Computed values

buetschliite (K2Ca(CO3)2) by HSE06+D3 => computed energy band gap 6.41 eV
rhombohedral Th3WN6 in R-3m by HSE => computed energy band gap 0.00 eV